Computed values

Compound & Symmetry & Functional & Result \\
\hline
Ge₃Sb₂Se₂Te₄ & R3m, rhombohedral & rev-vdW-DF2 & volume 28 Å³/atom \\
MgLuF₅ & C2/c, monoclinic & GGA-PBEsol & electron effective mass m* 0.54 mₑ \\